Computed values

GaZn₂La₃ (space group P4/mmm) by r2SCAN meta-GGA → atomic volume 26.6 Å3/atom
stannite-type CdCu₂GeTe₄ by PET-OMAD-S (machine-learned potential) → lowest optical phonon frequency at Γ (imaginary shown as negative) 41.86 1/cm
AgPtCd₂ (space group P4/mmm), at the lattice parameters of Mg₂PtAg by HSE06 hybrid DFT → calculated electronic band gap 0.00 eV
CdZnHgSe₃ (space group Cc) by DFT (PBEsol) → E_form -0.47 eV/atom
InPS₃Se (space group P1) by evGW@r2SCAN → calculated direct band gap 4.042 eV
Hg₃PbTeSe₃ (space group Cm) by PET-OMat-S (machine-learned potential) → E_form -0.21 eV/atom
Mg₂SrN₂ (space group P-3m1), +1.5% uniaxial deformation along [1-100], cell otherwise fixed by GLLB-SC → calculated electronic band gap 3.77 eV
BaSr2S3 (space group P-3m1) by PET-OMAD-S (machine-learned potential) → bulk modulus K 47 GPa
TiCdCu₂S₂Se₂ (space group Fmm2) by PET-OMat-S (machine-learned potential) → atomic volume 22.1 Å3/atom
Hg₂Mg₃SSe₄ (space group R3m) by HSE06 hybrid DFT → calculated direct band gap 1.016 eV, orientationally averaged effective hole mass (harmonic average) 0.277 mₑ
AgYSe₂ (space group C2/m), +0.5% biaxial strain parallel to (010) by r2SCAN meta-GGA → length of lattice vector a 15.65 angstrom, length of lattice vector b 4.177 angstrom, cell parameter along the c axis 7.254 angstrom, volumetric mass density 5.574 g cm⁻³, average nearest-neighbor distance 2.705 angstrom, d_min(Y–first shell) 2.867 angstrom; vs experiment: unstrained AgYSe2 (orthorhombic, AgErSe2 type, P212121): density = 5.79 g/cm³ (X-ray density)
Ba4Ga3Si5 (space group P3m1) by PET-OMat-S (machine-learned potential) → atomic volume 26.7 Å3/atom
Sn₂CdPbSe₄ (space group C2/m), +3% biaxial strain parallel to (010) by r2SCAN meta-GGA → lowest optical phonon frequency at Γ (imaginary shown as negative) -34.92 1/cm
InSr₂KBr₆ (space group R3) by r2SCAN meta-GGA → lowest optical phonon frequency at Γ (imaginary shown as negative) 40.25 1/cm, mean clamped-ion dielectric constant 2.971, orientationally averaged refractive index in the long-wavelength limit 1.724, birefringence Δn (n_e − n_o) -0.026
WY₂N₄ (space group Fddd) by r2SCAN+D3(BJ) → atomic volume 14.8 Å3/atom
AuNb₄C₂S (space group P-6m2) by r2SCAN meta-GGA → DOS within ~0.2 eV of E_F 0.355 states/eV per atom